{"compound": "gas-phase ligand exchange Ir(EtCp)(chd) + AlH3 → IrH(chd) + AlH2(EtCp)", "system": "chd: 1,3-cyclohexadiene", "method": "ωB97X-D3(BJ)", "Ir-C distance (reacting bond in the first reactant) [Å]": 2.19, "Ir-C Mayer bond order (reacting bond in the first reactant)": 2.12, "Hirshfeld charge on the Ir in the first reactant [e]": 0.15, "Al-H distance (reacting bond in the second reactant) [Å]": 1.59, "Al-H Mayer bond order (reacting bond in the second reactant)": 0.95, "Hirshfeld charge on the Al in the second reactant [e]": 0.49}
{"compound": "gaseous SnMe3(SiMe3)", "system": "name: trimethyl(trimethylsilyl)tin", "method": "ωB97M-V//ωB97X-D3(BJ)", "remark": "the ion is at best metastable", "Sn 5p share of the extra electron's orbital in the relaxed anion [%]": 31, "C 2p share of the extra electron's orbital in the relaxed anion [%]": 16, "Si 3p share of the extra electron's orbital in the relaxed anion [%]": 13, "Sn 5s share of the extra electron's orbital in the relaxed anion [%]": 12, "Si 3s share of the extra electron's orbital in the relaxed anion [%]": 8, "C 2s share of the extra electron's orbital in the relaxed anion [%]": 6}
{"compound": "gaseous SF4Cl⁺", "system": "singlet, cation of: chlorotetrafluorosulfur", "method": "ωB97X-D3(BJ)", "shortest S-F distance (center to ligand) [Å]": 1.510, "longest S-F distance (center to ligand) [Å]": 1.554, "S-Cl distance [Å]": 1.928, "smallest Cl-S-F angle [degrees]": 91, "largest Cl-S-F angle [degrees]": 122, "smallest F-S-F angle [degrees]": 89}
{"compound": "β-phase Si3N4(0001) covered by 6.0 OH and 6.0 NH per nm²", "system": "tricarbonyl(trimethylenemethane)ruthenium adsorbed, 1.50 nm² periodic slab, gas held at 10 Pa", "method": "transition-state theory on HSE06-D3(BJ)//r2SCAN+rVV10", "remark": "not checked against measurements; the slab has a lower form", "log10 of the equilibrium fractional coverage by the intact molecule, ignoring reactions (250 °C)": -8.1}
{"compound": "amorphous SiO2 of low density", "system": "one HCl molecule", "method": "transition-state theory on PBE0-D3(BJ) on r2SCAN+rVV10 geometries", "remark": "not checked against measurements; the glass is a bond-switching model; may hold only below about 10^5 Pa; uncertain by an order of magnitude or more; a real film may be far more permeable; in some cells the top is approximate, as no saddle converged", "log10 of the permeability in mol/(m s Pa) (dilute gas, 25 °C, median over 5 cells)": -14.8}
{"compound": "unsupported 6-cation-layer (001) slab cleaved from ferroelectric o-ZrO2 (Pca21)", "system": "c as the polar axis, O exchanged for F on the negative surface and F⁻ adsorbed on the positive surface, 1 of each per 1×2 cell of area 53 Å²", "method": "LDA on r2SCAN+rVV10 geometries", "remark": "not checked against measurements", "energy of the crystal that it was cut from relative to the bulk monoclinic (P21/c) phase [meV per cation]": 40.1, "vacuum level at the polarization's positive face minus that at its negative face [eV]": 0.41}
{"compound": "gaseous AlCl2(NHiPr)", "method": "PBE0-D3(BJ)", "Al-Cl distance (centre to ligand) [Å]": 2.083, "Al-N distance (centre to ligand) [Å]": 1.746, "intrinsic atomic orbital charge on the central Al [e]": 1.09, "Bader charge on the central Al [e]": 2.41}
{"compound": "pristine amorphous HfO2 surface", "system": "etch step *HfCl + *O + HCl(g) → *HfCl-Cl + *O-H (HCl splitting its H-Cl bond; once the site has reacted with 1 HCl), cell area 1.19 nm²", "method": "RPBE//r2SCAN+rVV10", "remark": "not checked against measurements; one patch of a glass that a learned potential made", "adsorption energy before reaction (negative if bound) [eV]": 0.05}
{"compound": "gas-phase reaction cyclo[C(CH3)(SiI3)CHCHCHCH] → cyclo[C(CH2)CHCHCHCH] + SiHI3", "method": "r2SCAN+rVV10//PBE0-D3(BJ)", "remark": "the same calculation in ωB97M-V missed its lab check on main-group barriers", "activation enthalpy at 298 K (one step) [kJ/mol]": 294.8}
{"compound": "one Bi adatom on Stone-Wales-defective free-standing graphene", "system": "at the highest point of the minimum-energy path through the sheet", "method": "r2SCAN+rVV10", "distance from the sheet's mid-plane [Å]": 0.03, "Bader charge of Bi [e]": 1.37, "Hirshfeld moment of Bi [μB]": 0.33, "net spin moment [μB]": 1, "shortest Bi-C distance [Å]": 2.09, "deformation energy of the sheet [eV]": 11.39}
{"compound": "SrF2(111)", "system": "reaction Sr* + 2 F* + Si(CH3)3(OCH3)(g) → Sr vacancy + SrF(OCH3)(g) + SiF(CH3)3(g) at a top Sr atom (originally bonded to 7 F), 1.29 nm² cell", "method": "rev-vdW-DF2//r2SCAN+rVV10", "remark": "r2SCAN+rVV10 missed its lab check on which materials etch", "overall reaction energy per atom removed [eV]": 6.41}
{"compound": "the aqueous cleavage of the Si-O bond of Si(OH)3-OSi(OH)3 (a cluster model of SiO2) by water (helped by acetic acid)", "system": "3 further explicit waters, etchant at 1 mol/L, associative path", "method": "r2SCAN-D4/SMD//B3LYP-D4", "remark": "this method missed its lab check; in ωB97M-V/SMD it lies below a neighboring minimum, so is no barrier from that side", "Gibbs energy of the third transition state relative to the separated reactants (Si-O breaks, 25 °C) [kJ/mol]": 64.0}
{"compound": "low-density non-crystalline InGaZnO4 (mass density 4.75 g/cm³)", "system": "O atom (neighbours Zn at 1.85 Å (which has 3 O), Zn at 1.93 Å (4 O), In at 2.04 Å (4 O); 2.91 Å from the defect) at an O vacancy (charge 0; the missing O was bonded to 1 In and 1 Ga; nearest metals In at 1.6 Å, Ga at 1.6 Å, In at 3.2 Å, Zn at 3.6 Å and Ga at 3.8 Å)", "method": "r2SCAN ΔSCF", "remark": "not checked against measurements; a learned potential made the glass", "core-level O 1s binding-energy shift (relative to its element's mean in the defect-free film) [eV]": 0.44}
{"compound": "C49 zirconium disilicide", "method": "TASK", "remark": "not checked against measurements", "product ρλ of resistivity and mean free path (constant mean free path, along a) [×10⁻¹⁶ Ω m²]": 23.0, "product ρλ of resistivity and mean free path (constant mean free path, along b) [×10⁻¹⁶ Ω m²]": 43.0, "product ρλ of resistivity and mean free path (constant mean free path, along c) [×10⁻¹⁶ Ω m²]": 18.6, "product ρλ of resistivity and mean free path (constant mean free path, averaged over directions) [×10⁻¹⁶ Ω m²]": 24.9}
{"compound": "Ir(111), with a quarter layer of O in fcc hollows (2×2)", "system": "N atom (in C6H19N3Si; bonded to H, 2 C and Si) of reacted SiH(NMe2)3 (rearranged), coverage 0.98 per nm²", "method": "r2SCAN ΔSCF on r2SCAN+rVV10 geometries", "remark": "not checked against measurements; other products may be lower", "initial-state part of the N 1s shift (relative to N bonded to 2 C and Si in gaseous SiH(NMe2)3, after adding the adsorbate-free surface's work function) [eV]": 4.90}
{"compound": "isolated neutral Ne–Na diatomic system", "system": "lowest-energy state found, separate α and β spatial orbitals", "method": "scalar-relativistic Hartree-Fock", "remark": "unlike r2SCAN's", "net number of unpaired spins (0.6 Å apart)": 3}
{"compound": "isolated neutral Cd–I diatomic system", "system": "lowest-lying state found, central collision (b = 0), energy in the centre-of-mass frame", "method": "scalar-relativistic MP2", "remark": "not checked against measurements; less sure, as one determinant describes the pair poorly", "distance of closest approach (at 300 eV) [Å]": 0.995}
{"compound": "tungsten", "space_group": "#229", "system": "vacancy-trapped phosphorus", "method": "PBEsol on rescaled r2SCAN geometries", "remark": "not checked against measurements", "log10 of the vacancies per host atom needed to trap half of the P (100 °C)": -109.1, "log10 of the vacancies per host atom needed to trap half of the P (400 °C)": -61.0, "log10 of the vacancies per host atom needed to trap half of the P (800 °C)": -38.6}
{"compound": "Al2 Ge2 La1", "space_group": "#164", "system": "r2SCAN-relaxed structure", "method": "PBEsol + Boltzmann transport with a constant mean free path", "remark": "not checked against measurements", "transverse orbital magnetoresistance Δρ/ρ (averaged over three axes, with field times mean free path at 100 T nm) [%]": 0.79, "transverse orbital magnetoresistance Δρ/ρ (averaged over three axes, with field times mean free path at 1000 T nm) [%]": 37, "longitudinal orbital magnetoresistance Δρ/ρ (averaged over three axes, with field times mean free path at 100 T nm) [%]": 0.55, "longitudinal orbital magnetoresistance Δρ/ρ (averaged over three axes, with field times mean free path at 1000 T nm) [%]": 27}
{"compound": "gas-phase electron-impact dissociative ionization e + WOF4(AsH3) → WOF4⁺ + AsH3 + 2e", "method": "B2GP-PLYP-D3(BJ)//ωB97X-D3(BJ)", "remark": "not checked against measurements", "thermochemical threshold energy at 0 K [eV]": 13.58}
{"compound": "aq. reaction producing H2O + Ge(OH)(SiH3)2(OGeH3) from H2O2 + Ge(OH)(GeH3)(SiH3)2", "system": "pure water as a continuum only, non-dissociated solutes at 1 mol/L", "method": "DLPNO-CCSD(T)/CBS//B3LYP-D4 plus ωB97M-V/SMD solvation", "remark": "checked against only a few measurements", "Gibbs energy of reaction at 25 °C [kJ/mol]": -365.7}
{"compound": "the gas-phase ion-pair formation e⁻ + IrH(PF3) → Ir(PF3)⁺ + H⁻ + e⁻", "method": "PBE0-D3(BJ)//ωB97X-D3(BJ)", "remark": "not checked against measurements; includes a large, rough spin-orbit shift", "thermochemical threshold energy at 0 K [eV]": 10.34}
{"compound": "GeI⁻ + I dissociation channel of electron attachment to an isolated GeI2 molecule", "method": "r2SCAN-D4//ωB97X-D3(BJ)", "remark": "not checked against measurements", "thermochemical threshold energy at 0 K [eV]": 1.14}
{"compound": "gas-phase dissociative ionization e⁻ + Ir(EtCp) → Ir⁺ + EtCp + 2 e⁻", "method": "ωB97M-V//ωB97X-D3(BJ)", "remark": "not checked against measurements; includes a large, rough spin-orbit shift; a ground state's spin is unsure", "thermochemical threshold energy at 0 K [eV]": 11.77}
{"compound": "Zn/Mo co-doped rocksalt AlN with 6.25% Zn and 2.08% Mo on the cation sites", "system": "relaxed lattice parameters and positions (zero stress), one Al44Zn3MoN48 SQS, no configurational averaging", "method": "HSE06 on r2SCAN+rVV10 geometries", "remark": "not checked against measurements", "highest filled level relative to the wurtzite phase's (aligned at the anions) [eV]": 0.46, "lowest empty level relative to the wurtzite phase's (aligned at the anions) [eV]": 0.00}
{"compound": "wurtzite GaN", "space_group": "P63mc", "system": "Ga on N's site, net spin 3 μB at charge +1 and 2 μB at charge 0", "method": "HISS", "remark": "such barriers missed their lab check, and real ones can be far lower", "Marcus capture barrier (electron capture at charge +1) [eV]": 0.35, "classical capture barrier from the configuration-coordinate curves (hole capture at charge 0) [eV]": 1.93, "Marcus capture barrier (hole capture at charge 0) [eV]": 1.42}
{"compound": "Ge (Fd-3m) with N on 0.463% of the Ge sites (2.0×10²⁰ cm⁻³)", "system": "periodic array of neutral dopants, at the undoped r2SCAN lattice, no spin-orbit coupling, conduction band edge taken at L", "method": "r2SCAN meta-GGA", "remark": "not checked against measurements; one dopant per cell can't show mixed charge states", "number of free carriers per dopant in the host's bands": 0.00}
{"compound": "4H-silicon carbide", "system": "interstitial iron atom (Fe_i), total magnetic moment 1 μB for q = -1 and 0 μB for q = -2", "method": "DD-r2SCAN", "remark": "such barriers missed their lab check, and real ones can be far lower", "classical capture barrier from the configuration-coordinate curves (electron capture at charge -1) [eV]": 0.01, "Marcus capture barrier (electron capture at charge -1) [eV]": 0.00}
{"compound": "gas-phase reaction Ta(NEt2)5 + H2S → Ta(NEt2)4(SH) + HNEt2", "method": "transition-state theory on r2SCAN-D4//PBE0-D3(BJ)", "remark": "not checked against measurements; the barrier from the reactants' complex may be much higher", "log10 of the rate per molecule in s⁻¹ under 100 Pa of the co-reactant (200 °C)": -1.9, "log10 of the rate per molecule in s⁻¹ under 100 Pa of the co-reactant (300 °C)": -1.3, "log10 of the rate per molecule in s⁻¹ under 100 Pa of the co-reactant (400 °C)": -0.9}
{"compound": "bare Mo(110)", "system": "reaction C2H5S* + H2 → EtSH + H* at a full inhibitor layer of ethanethiol (bound by EtSH → C2H5S* + ½ H2; 5.9 per nm²), 1.54 nm² cell", "method": "optB88-vdW//r2SCAN+rVV10", "remark": "r2SCAN+rVV10 missed its lab check on layers' densities and losses; a higher saddle may lie on the way; an unconfirmed saddle", "transition-state energy (relative to the separated reactants) [eV]": 0.87, "largest barrier from a minimum on the path itself [eV]": 1.51}
{"compound": "gaseous benzotriazole", "method": "ωB97M-V//ωB97X-D3(BJ)", "remark": "more diffuse functions might bind the anion more; the ion is at best metastable", "C 2p share of the extra electron's orbital in the relaxed anion [%]": 59, "N 2p share of the extra electron's orbital in the relaxed anion [%]": 38, "root-mean-square radius of the extra electron's orbital in the relaxed anion [Å]": 2.4}
{"compound": "gas-phase reaction TaCl4(NEt2) → TaCl4 + NEt2", "method": "a collision-limit estimate on CCSD(T)//PBE0-D3(BJ)", "remark": "not checked against measurements", "log10 of an upper bound on the high-pressure rate constant in s⁻¹ (200 °C)": -15.5, "log10 of an upper bound on the high-pressure rate constant in s⁻¹ (300 °C)": -9.3, "log10 of an upper bound on the high-pressure rate constant in s⁻¹ (400 °C)": -5.0}